According to HSE06, a vacancy of Ga next to interstitial F in wurtzite GaN in P63mc (charge -1, spin 1/2, about C1 symmetry, nucleus: Ga with 4 N at 1.94 to 1.95 Å, 4.69 Å from the atom with the most spin) (remark: rough, as it's sensitive to the k-mesh; the isotropic part lacks core polarization) has an isotropic hf interaction constant a of ⁶⁹Ga of 9.94 MHz and a ⁶⁹Ga anisotropic hyperfine parameter b (A∥ = a + 2b) of 2.06 MHz.